Relaxed structures from a DFT study of Zr on Ag's site at the coherent twin boundary on (111) in Ag (Fm-3m)

They can include metastable forms, forms that only their symmetry keeps from distorting, and reference structures, such as a clean host or a free molecule. Many lattices were held, and may come from another functional. Learned potentials proposed many of the starting structures, and made any amorphous part.

A periodic cell with the fault and a point defect at one site (167 Ag and 1 Zr atoms), relaxed in r2SCAN:
168
Lattice="8.7106 -5.0291 0 0 10.0582 0 0 0 33.2291" pbc="T T T"
Ag 5.796 -3.346 2.335
Ag 1.453 -0.839 2.338
Ag 4.351 -0.836 2.349
Ag 7.259 -0.843 2.349
Ag 0 1.678 2.338
Ag 2.915 1.683 2.335
Ag 5.811 1.679 2.349
Ag 1.452 4.186 2.349
Ag 4.359 4.193 2.349
Ag 7.257 4.19 2.338
Ag 0 6.692 2.335
Ag 2.9 6.708 2.349
Ag 7.247 -4.184 4.698
Ag 2.891 -1.669 4.73
Ag 5.794 -1.672 4.716
Ag 1.464 0.845 4.698
Ag 4.365 0.847 4.716
Ag 7.262 0.825 4.716
Ag 0 3.338 4.73
Ag 2.916 3.357 4.716
Ag 5.82 3.36 4.73
Ag 1.449 5.854 4.716
Ag 4.346 5.876 4.716
Ag 0 8.368 4.698
Ag 4.348 -2.51 7.103
Ag 7.239 -2.501 7.103
Zr 0 0 7.103
Ag 2.925 0.01 7.103
Ag 5.807 0 7.103
Ag 1.471 2.528 7.103
Ag 4.363 2.519 7.103
Ag 7.257 2.491 7.103
Ag 0 5.02 7.103
Ag 2.904 5.029 7.103
Ag 5.786 5.039 7.103
Ag 1.454 7.52 7.103
Ag 7.247 -4.184 9.507
Ag 2.891 -1.669 9.475
Ag 5.794 -1.672 9.489
Ag 1.464 0.845 9.507
Ag 4.365 0.847 9.489
Ag 7.262 0.825 9.489
Ag 0 3.338 9.475
Ag 2.916 3.357 9.489
Ag 5.82 3.36 9.475
Ag 1.449 5.854 9.489
Ag 4.346 5.876 9.489
Ag 0 8.368 9.507
Ag 5.796 -3.346 11.87
Ag 1.453 -0.839 11.867
Ag 4.351 -0.836 11.856
Ag 7.259 -0.843 11.856
Ag 0 1.678 11.867
Ag 2.915 1.683 11.87
Ag 5.811 1.679 11.856
Ag 1.452 4.186 11.856
Ag 4.359 4.193 11.856
Ag 7.257 4.19 11.867
Ag 0 6.692 11.87
Ag 2.9 6.708 11.856
Ag 4.35 -2.512 14.239
Ag 7.258 -2.514 14.228
Ag 0 0 14.233
Ag 2.905 0.001 14.228
Ag 5.807 0 14.231
Ag 1.453 2.515 14.228
Ag 4.36 2.517 14.239
Ag 7.259 2.513 14.228
Ag 0 5.023 14.239
Ag 2.904 5.029 14.231
Ag 5.806 5.03 14.228
Ag 1.452 7.542 14.228
Ag 7.259 -4.191 16.6
Ag 2.901 -1.675 16.602
Ag 5.809 -1.677 16.602
Ag 1.452 0.838 16.6
Ag 4.354 0.837 16.602
Ag 7.258 0.84 16.602
Ag 0 3.35 16.602
Ag 2.902 3.352 16.602
Ag 5.81 3.354 16.602
Ag 1.452 5.869 16.602
Ag 4.357 5.866 16.602
Ag 0 8.382 16.6
Ag 5.808 -3.353 18.973
Ag 1.45 -0.837 18.974
Ag 4.355 -0.84 18.972
Ag 7.26 -0.838 18.972
Ag 0 1.674 18.974
Ag 2.903 1.676 18.973
Ag 5.806 1.677 18.972
Ag 1.45 4.191 18.972
Ag 4.356 4.189 18.972
Ag 7.261 4.192 18.974
Ag 0 6.706 18.973
Ag 2.905 6.707 18.972
Ag 4.356 -2.515 21.345
Ag 7.259 -2.514 21.342
Ag 0 0 21.347
Ag 2.904 -0.001 21.342
Ag 5.807 0 21.339
Ag 1.452 2.515 21.342
Ag 4.355 2.514 21.345
Ag 7.258 2.514 21.342
Ag 0 5.03 21.345
Ag 2.904 5.029 21.339
Ag 5.806 5.028 21.342
Ag 1.453 7.543 21.342
Ag 7.258 -4.191 23.717
Ag 2.903 -1.676 23.717
Ag 5.808 -1.675 23.717
Ag 1.452 0.839 23.717
Ag 4.356 0.837 23.717
Ag 7.257 0.839 23.717
Ag 0 3.352 23.717
Ag 2.902 3.354 23.717
Ag 5.808 3.353 23.717
Ag 1.453 5.868 23.717
Ag 4.355 5.866 23.717
Ag 0 8.381 23.717
Ag 4.356 -2.515 26.089
Ag 7.259 -2.514 26.092
Ag 0 0 26.087
Ag 2.904 -0.001 26.092
Ag 5.807 0 26.095
Ag 1.452 2.515 26.092
Ag 4.355 2.514 26.089
Ag 7.258 2.514 26.092
Ag 0 5.03 26.089
Ag 2.904 5.029 26.095
Ag 5.806 5.028 26.092
Ag 1.453 7.543 26.092
Ag 5.808 -3.353 28.461
Ag 1.45 -0.837 28.46
Ag 4.355 -0.84 28.462
Ag 7.26 -0.838 28.462
Ag 0 1.674 28.46
Ag 2.903 1.676 28.461
Ag 5.806 1.677 28.462
Ag 1.45 4.191 28.462
Ag 4.356 4.189 28.462
Ag 7.261 4.192 28.46
Ag 0 6.706 28.461
Ag 2.905 6.707 28.462
Ag 7.259 -4.191 30.834
Ag 2.901 -1.675 30.832
Ag 5.809 -1.677 30.832
Ag 1.452 0.838 30.834
Ag 4.354 0.837 30.832
Ag 7.258 0.84 30.832
Ag 0 3.35 30.832
Ag 2.902 3.352 30.832
Ag 5.81 3.354 30.832
Ag 1.452 5.869 30.832
Ag 4.357 5.866 30.832
Ag 0 8.382 30.834
Ag 4.35 -2.512 33.195
Ag 7.258 -2.514 33.206
Ag 0 0 33.201
Ag 2.905 0.001 33.206
Ag 5.807 0 33.204
Ag 1.453 2.515 33.206
Ag 4.36 2.517 33.195
Ag 7.259 2.513 33.206
Ag 0 5.023 33.195
Ag 2.904 5.029 33.204
Ag 5.806 5.03 33.206
Ag 1.452 7.542 33.206

A periodic cell with the fault and a point defect at one site (167 Ag and 1 Zr atoms), relaxed in r2SCAN:
168
Lattice="8.7106 -5.0291 0 0 10.0582 0 0 0 33.2291" pbc="T T T"
Ag 5.798 -3.345 2.345
Ag 8.697 -3.345 2.33
Ag 7.247 -0.834 2.345
Ag 2.917 1.684 2.33
Ag 5.817 1.685 2.345
Ag 4.367 4.195 2.345
Ag 0.002 6.693 2.345
Ag 2.901 6.693 2.345
Ag 1.452 9.204 2.33
Ag 4.345 -0.832 2.354
Ag 1.452 4.179 2.354
Ag 7.269 4.197 2.354
Ag 5.807 -1.676 4.727
Ag 8.7 -1.659 4.727
Zr 1.452 0.838 4.73
Ag 4.376 0.839 4.727
Ag 7.259 0.838 4.725
Ag 8.701 3.335 4.727
Ag 2.914 3.37 4.727
Ag 5.807 3.353 4.727
Ag 1.452 5.867 4.727
Ag 4.355 5.867 4.725
Ag 7.238 5.868 4.727
Ag 2.913 8.364 4.727
Ag 4.365 -2.519 7.111
Ag 7.269 -2.52 7.108
Ag 2.918 -0.008 7.127
Ag 5.816 -0.006 7.111
Ag 1.452 2.531 7.127
Ag 4.345 2.509 7.108
Ag 7.25 2.51 7.111
Ag 0.001 5.039 7.111
Ag 2.903 5.039 7.111
Ag 5.799 5.023 7.111
Ag 8.696 5.021 7.127
Ag 1.452 7.555 7.108
Ag 5.806 -1.676 9.479
Ag 8.706 -1.671 9.499
Ag 1.452 0.838 9.485
Ag 4.362 0.839 9.499
Ag 7.259 0.838 9.483
Ag 8.708 3.346 9.499
Ag 2.908 3.359 9.499
Ag 5.808 3.353 9.479
Ag 1.452 5.866 9.479
Ag 4.355 5.867 9.483
Ag 7.252 5.868 9.499
Ag 2.906 8.375 9.499
Ag 5.802 -3.348 11.859
Ag 1.452 -0.837 11.857
Ag 4.354 -0.837 11.862
Ag 7.252 -0.837 11.859
Ag 0.001 1.676 11.857
Ag 2.903 1.676 11.857
Ag 5.812 1.681 11.859
Ag 1.452 4.189 11.862
Ag 4.362 4.192 11.859
Ag 7.26 4.192 11.862
Ag 0.002 6.699 11.859
Ag 2.901 6.699 11.859
Ag 7.26 -2.515 14.227
Ag 0 0 14.229
Ag 2.903 0 14.229
Ag 5.805 0.003 14.23
Ag 8.709 -0.003 14.23
Ag 1.452 2.514 14.229
Ag 4.354 2.514 14.227
Ag 7.262 2.515 14.23
Ag 2.905 5.026 14.23
Ag 5.809 5.032 14.23
Ag 1.452 7.545 14.227
Ag 4.352 7.544 14.23
Ag 7.26 -4.191 16.602
Ag 2.903 -1.675 16.602
Ag 5.807 -1.677 16.597
Ag 1.452 0.838 16.597
Ag 4.354 0.838 16.602
Ag 7.259 0.838 16.601
Ag 0 3.352 16.602
Ag 2.903 3.352 16.602
Ag 5.807 3.353 16.597
Ag 1.452 5.868 16.597
Ag 4.355 5.867 16.601
Ag 0.001 8.383 16.602
Ag 5.808 -3.353 18.97
Ag 1.452 -0.836 18.971
Ag 4.357 -0.839 18.971
Ag 7.259 -0.839 18.97
Ag 0.002 1.675 18.971
Ag 2.902 1.675 18.971
Ag 5.807 1.677 18.97
Ag 1.452 4.193 18.971
Ag 4.355 4.19 18.97
Ag 7.257 4.19 18.971
Ag 0 6.706 18.97
Ag 2.903 6.706 18.97
Ag 7.261 -2.516 21.34
Ag 2.905 -0.001 21.339
Ag 5.808 0.001 21.341
Ag 8.71 0.001 21.341
Ag 1.452 2.516 21.339
Ag 4.353 2.513 21.34
Ag 7.259 2.513 21.341
Ag 2.905 5.03 21.341
Ag 5.806 5.03 21.341
Ag 8.71 5.028 21.339
Ag 1.452 7.546 21.34
Ag 4.355 7.542 21.341
Ag 2.905 -1.677 23.715
Ag 5.808 -1.677 23.713
Ag 1.452 0.838 23.708
Ag 4.356 0.837 23.715
Ag 7.259 0.838 23.72
Ag 0 3.354 23.715
Ag 2.903 3.354 23.715
Ag 5.806 3.352 23.713
Ag 8.709 3.352 23.715
Ag 1.452 5.869 23.713
Ag 4.355 5.867 23.72
Ag 7.258 5.866 23.715
Ag 4.357 -2.513 26.09
Ag 7.26 -2.515 26.088
Ag 0.002 0.001 26.086
Ag 2.902 0.001 26.086
Ag 5.807 -0.002 26.09
Ag 1.452 2.512 26.086
Ag 4.355 2.514 26.088
Ag 7.257 2.516 26.09
Ag 0.002 5.03 26.09
Ag 2.902 5.03 26.09
Ag 5.807 5.027 26.09
Ag 1.452 7.544 26.088
Ag 5.808 -3.354 28.459
Ag 1.452 -0.839 28.461
Ag 4.352 -0.836 28.458
Ag 7.261 -0.838 28.459
Ag 0 1.677 28.461
Ag 2.904 1.677 28.461
Ag 5.806 1.675 28.459
Ag 1.452 4.187 28.458
Ag 4.354 4.191 28.459
Ag 7.262 4.193 28.458
Ag -0.001 6.707 28.459
Ag 2.904 6.707 28.459
Ag 7.258 -4.19 30.834
Ag 5.8 -1.672 30.822
Ag 8.709 -1.676 30.834
Ag 1.452 0.838 30.827
Ag 4.356 0.839 30.834
Ag 7.259 0.838 30.832
Ag 2.905 3.353 30.834
Ag 5.814 3.357 30.822
Ag 1.452 5.859 30.822
Ag 4.355 5.867 30.832
Ag 0.001 8.38 30.834
Ag 2.903 8.38 30.834
Ag 4.35 -2.512 33.206
Ag 7.246 -2.507 33.191
Ag 0 0 33.196
Ag 2.903 0 33.196
Ag 5.802 0.003 33.206
Ag 1.452 2.514 33.196
Ag 4.369 2.522 33.191
Ag 7.264 2.517 33.206
Ag 0 5.024 33.206
Ag 2.904 5.024 33.206
Ag 5.812 5.032 33.206
Ag 1.452 7.528 33.191

A periodic cell with the fault and a point defect at one site (167 Ag and 1 Zr atoms), relaxed in r2SCAN:
168
Lattice="8.7106 -5.0291 0 0 10.0582 0 0 0 33.2291" pbc="T T T"
Ag 5.807 -3.353 2.354
Ag 8.691 -3.353 2.354
Ag 4.365 -0.855 2.354
Ag 7.259 -0.838 2.354
Zr 2.904 1.676 2.352
Ag 5.827 1.676 2.354
Ag 1.442 4.208 2.354
Ag 4.365 4.208 2.354
Ag 7.259 4.191 2.354
Ag 0 6.705 2.354
Ag 2.904 6.705 2.354
Ag 1.442 9.203 2.354
Ag 2.904 -1.667 4.728
Ag 5.818 -1.681 4.735
Ag 1.438 0.83 4.749
Ag 4.369 0.83 4.749
Ag 7.268 0.831 4.735
Ag 0.009 3.348 4.728
Ag 5.799 3.348 4.728
Ag 8.7 3.349 4.735
Ag 2.904 3.368 4.749
Ag 1.453 5.878 4.735
Ag 4.354 5.878 4.735
Ag 7.25 5.86 4.735
Ag 4.356 -2.51 7.108
Ag 7.263 -2.517 7.108
Ag 2.904 0.001 7.116
Ag 5.818 -0.006 7.121
Ag 1.453 2.514 7.116
Ag 4.355 2.514 7.116
Ag 7.255 2.512 7.108
Ag 0.004 5.027 7.108
Ag 2.904 5.042 7.121
Ag 5.803 5.027 7.108
Ag 8.699 5.023 7.121
Ag 1.451 7.548 7.108
Ag 7.256 -4.189 9.489
Ag 5.807 -1.68 9.489
Ag 8.709 -1.675 9.484
Ag 1.452 0.838 9.486
Ag 4.355 0.838 9.486
Ag 7.262 0.84 9.489
Ag 2.904 3.353 9.486
Ag 5.809 3.354 9.484
Ag 1.449 5.869 9.489
Ag 4.358 5.869 9.489
Ag 0 8.378 9.489
Ag 2.904 8.379 9.484
Ag 5.807 -3.353 11.863
Ag 1.453 -0.838 11.856
Ag 4.354 -0.838 11.856
Ag 7.258 -0.838 11.854
Ag 0.001 1.677 11.856
Ag 2.904 1.676 11.856
Ag 5.807 1.677 11.856
Ag 1.451 4.19 11.856
Ag 4.356 4.19 11.856
Ag 7.26 4.192 11.854
Ag 0 6.705 11.863
Ag 2.904 6.704 11.854
Ag 4.354 -2.514 14.228
Ag 7.26 -2.513 14.228
Ag 0.001 0.001 14.227
Ag 2.904 0.001 14.229
Ag 5.806 0.001 14.227
Ag 1.453 2.514 14.229
Ag 4.354 2.514 14.229
Ag 7.258 2.516 14.228
Ag -0.001 5.028 14.228
Ag 2.904 5.028 14.227
Ag 5.808 5.028 14.228
Ag 1.454 7.544 14.228
Ag 7.259 -4.191 16.597
Ag 5.807 -1.676 16.597
Ag 8.71 -1.676 16.599
Ag 1.453 0.839 16.599
Ag 4.354 0.839 16.599
Ag 7.258 0.838 16.597
Ag 2.904 3.351 16.599
Ag 5.808 3.353 16.599
Ag 1.452 5.867 16.597
Ag 4.355 5.867 16.597
Ag 0 8.382 16.597
Ag 2.904 8.381 16.599
Ag 5.807 -3.353 18.968
Ag 1.452 -0.838 18.969
Ag 4.355 -0.838 18.969
Ag 7.259 -0.838 18.969
Ag 0 1.676 18.969
Ag 2.904 1.676 18.968
Ag 5.807 1.676 18.969
Ag 1.452 4.191 18.969
Ag 4.355 4.191 18.969
Ag 7.259 4.191 18.969
Ag 0 6.705 18.968
Ag 2.904 6.705 18.969
Ag 4.355 -2.514 21.339
Ag 7.259 -2.515 21.339
Ag -0.001 0 21.339
Ag 2.904 0.001 21.337
Ag 5.808 0 21.339
Ag 1.453 2.514 21.337
Ag 4.354 2.514 21.337
Ag 7.259 2.514 21.339
Ag 0 5.029 21.339
Ag 2.904 5.03 21.339
Ag 5.807 5.029 21.339
Ag 1.452 7.544 21.339
Ag 2.904 -1.675 23.713
Ag 5.809 -1.676 23.714
Ag 1.453 0.839 23.712
Ag 4.354 0.839 23.712
Ag 7.259 0.836 23.714
Ag 0.001 3.352 23.713
Ag 2.904 3.351 23.712
Ag 5.806 3.352 23.713
Ag 8.709 3.354 23.714
Ag 1.453 5.868 23.714
Ag 4.354 5.868 23.714
Ag 7.259 5.865 23.714
Ag 4.356 -2.513 26.088
Ag 7.26 -2.516 26.088
Ag 0.003 0.002 26.086
Ag 2.904 0 26.089
Ag 5.804 0.002 26.086
Ag 1.451 2.515 26.089
Ag 4.356 2.515 26.089
Ag 7.258 2.513 26.088
Ag 0.002 5.029 26.088
Ag 2.904 5.026 26.086
Ag 5.806 5.029 26.088
Ag 1.451 7.545 26.088
Ag 5.807 -3.353 28.459
Ag 8.71 -3.352 28.461
Ag 4.355 -0.839 28.461
Ag 7.252 -0.834 28.45
Ag 2.904 1.676 28.455
Ag 5.808 1.677 28.461
Ag 1.45 4.191 28.461
Ag 4.357 4.191 28.461
Ag 7.265 4.195 28.45
Ag 0 6.705 28.459
Ag 2.904 6.698 28.45
Ag 1.452 9.219 28.461
Ag 7.262 -4.189 30.833
Ag 5.803 -1.674 30.833
Ag 8.699 -1.67 30.82
Ag 1.452 0.838 30.824
Ag 4.356 0.838 30.824
Ag 7.255 0.84 30.833
Ag 2.904 3.353 30.824
Ag 5.819 3.359 30.82
Ag 1.452 5.863 30.833
Ag 4.355 5.863 30.833
Ag 0.004 8.384 30.833
Ag 2.904 8.368 30.82
Ag 7.25 -2.507 33.202
Ag 0.009 0.005 33.209
Ag 2.904 -0.016 33.186
Ag 5.798 0.005 33.209
Ag 8.7 0.004 33.202
Ag 1.438 2.522 33.186
Ag 4.369 2.522 33.186
Ag 7.268 2.522 33.202
Ag 2.904 5.019 33.209
Ag 5.818 5.033 33.202
Ag 1.454 7.532 33.202
Ag 4.354 7.532 33.202

A periodic cell with the fault and a point defect at one site (167 Ag and 1 Zr atoms), relaxed in r2SCAN:
168
Lattice="8.7106 -5.0291 0 0 10.0582 0 0 0 33.2291" pbc="T T T"
Ag 5.815 -3.357 2.355
Ag 1.465 -0.846 2.377
Ag 4.364 -0.845 2.362
Ag 7.26 -0.828 2.362
Ag 0 1.692 2.377
Ag 2.895 1.672 2.355
Ag 5.797 1.672 2.362
Ag 1.45 4.201 2.362
Ag 4.347 4.184 2.362
Ag 7.246 4.183 2.377
Ag 0 6.715 2.355
Ag 2.913 6.701 2.362
Ag 7.259 -4.191 4.739
Ag 2.915 -1.683 4.744
Ag 5.811 -1.678 4.731
Ag 1.452 0.838 4.739
Ag 4.352 0.836 4.731
Ag 7.258 0.843 4.731
Ag 5.795 3.346 4.744
Ag 0 3.366 4.744
Ag 2.9 3.351 4.731
Ag 1.452 5.872 4.731
Ag 4.359 5.865 4.731
Ag 0 8.382 4.739
Ag 4.362 -2.518 7.118
Ag 7.26 -2.513 7.106
Ag 0 0 7.112
Ag 2.904 -0.002 7.106
Ag 5.807 0 7.11
Ag 1.451 2.516 7.106
Ag 4.349 2.511 7.118
Ag 7.257 2.515 7.106
Ag 0 5.037 7.118
Ag 2.904 5.029 7.11
Ag 5.806 5.028 7.106
Ag 1.454 7.544 7.106
Ag 7.258 -4.191 9.481
Ag 2.904 -1.676 9.481
Ag 5.81 -1.677 9.486
Ag 1.452 0.838 9.481
Ag 4.354 0.836 9.486
Ag 7.258 0.841 9.486
Ag 0 3.353 9.481
Ag 2.9 3.352 9.486
Ag 5.807 3.353 9.481
Ag 1.453 5.87 9.486
Ag 4.357 5.865 9.486
Ag 0 8.381 9.481
Ag 5.807 -3.353 11.856
Ag 1.451 -0.838 11.854
Ag 4.354 -0.84 11.854
Ag 7.261 -0.838 11.854
Ag 0 1.675 11.854
Ag 2.903 1.676 11.856
Ag 5.806 1.678 11.854
Ag 1.45 4.191 11.854
Ag 4.356 4.189 11.854
Ag 7.26 4.191 11.854
Ag 0 6.706 11.856
Ag 2.905 6.707 11.854
Ag 4.355 -2.515 14.229
Ag 7.259 -2.514 14.225
Ag 0 0 14.228
Ag 2.904 0 14.225
Ag 5.807 0 14.222
Ag 1.452 2.515 14.225
Ag 4.355 2.515 14.229
Ag 7.258 2.515 14.225
Ag 0 5.029 14.229
Ag 2.904 5.029 14.222
Ag 5.807 5.029 14.225
Ag 1.452 7.544 14.225
Ag 7.259 -4.191 16.596
Ag 2.902 -1.676 16.597
Ag 5.808 -1.675 16.596
Ag 1.452 0.838 16.596
Ag 4.356 0.837 16.596
Ag 7.257 0.838 16.596
Ag 0 3.351 16.597
Ag 2.903 3.354 16.596
Ag 5.808 3.353 16.597
Ag 1.453 5.867 16.596
Ag 4.355 5.866 16.596
Ag 0 8.381 16.596
Ag 5.805 -3.352 18.965
Ag 1.45 -0.837 18.967
Ag 4.355 -0.838 18.968
Ag 7.259 -0.838 18.968
Ag 0 1.674 18.967
Ag 2.905 1.677 18.965
Ag 5.807 1.677 18.968
Ag 1.451 4.191 18.968
Ag 4.356 4.191 18.968
Ag 7.261 4.192 18.967
Ag 0 6.703 18.965
Ag 2.904 6.706 18.968
Ag 4.355 -2.514 21.339
Ag 7.259 -2.516 21.335
Ag 0 0 21.341
Ag 2.902 0.001 21.335
Ag 5.807 0 21.337
Ag 1.452 2.513 21.335
Ag 4.356 2.515 21.339
Ag 7.26 2.515 21.335
Ag 0 5.029 21.339
Ag 2.904 5.029 21.337
Ag 5.808 5.03 21.335
Ag 1.45 7.544 21.335
Ag 7.258 -4.191 23.715
Ag 2.901 -1.675 23.711
Ag 5.809 -1.677 23.712
Ag 1.452 0.839 23.715
Ag 4.354 0.837 23.712
Ag 7.258 0.84 23.712
Ag 0 3.349 23.711
Ag 2.902 3.352 23.712
Ag 5.81 3.354 23.711
Ag 1.452 5.869 23.712
Ag 4.356 5.866 23.712
Ag 0 8.381 23.715
Ag 4.349 -2.511 26.078
Ag 7.258 -2.514 26.09
Ag 0 0 26.084
Ag 2.904 0.001 26.09
Ag 5.807 0 26.087
Ag 1.453 2.515 26.09
Ag 4.361 2.518 26.078
Ag 7.259 2.513 26.09
Ag 0 5.022 26.078
Ag 2.904 5.029 26.087
Ag 5.806 5.03 26.09
Ag 1.451 7.542 26.09
Ag 5.795 -3.346 28.448
Ag 2.915 1.683 28.448
Ag 0 6.692 28.448
Ag 1.452 -0.838 28.452
Ag 4.352 -0.836 28.461
Ag 7.259 -0.843 28.461
Ag 0 1.677 28.452
Ag 5.811 1.678 28.461
Ag 1.452 4.187 28.461
Ag 4.359 4.193 28.461
Ag 7.259 4.191 28.452
Ag 2.9 6.707 28.461
Ag 7.246 -4.183 30.815
Ag 2.896 -1.672 30.837
Ag 5.797 -1.672 30.83
Ag 1.465 0.846 30.815
Ag 4.364 0.845 30.83
Ag 7.26 0.828 30.83
Ag 0 3.344 30.837
Ag 2.913 3.357 30.83
Ag 5.815 3.357 30.837
Ag 1.45 5.857 30.83
Ag 4.347 5.874 30.83
Ag 0 8.367 30.815
Ag 4.355 -2.515 33.21
Ag 7.249 -2.497 33.21
Zr 0 0 33.21
Ag 2.923 0 33.21
Ag 5.807 0 33.21
Ag 1.462 2.532 33.21
Ag 4.355 2.515 33.21
Ag 7.249 2.498 33.21
Ag 0 5.029 33.21
Ag 2.904 5.029 33.21
Ag 5.787 5.029 33.21
Ag 1.462 7.527 33.21
